diamond cubic Si in Fd-3m, Au on Si's site next to Bi on Si's site, charge +1, spin 3/2, about C3v symmetry, nucleus: Au with 3 Si at 2.41 Å and 1 Bi at 2.75 Å, part of the defect and with the most spin / hybrid DFT (HSE06) (remark: transition-metal guests' couplings missed their lab check; the ground state is unsure; the orbital term is left out, and may be large) / smallest-magnitude principal value of the ¹⁹⁷Au hyperfine tensor 6.07 MHz / intermediate-magnitude principal value of the ¹⁹⁷Au hyperfine tensor 19.8 MHz / ¹⁹⁷Au principal hyperfine coupling constant of largest magnitude 19.8 MHz / core-polarization term of ¹⁹⁷Au A_iso -3.81 MHz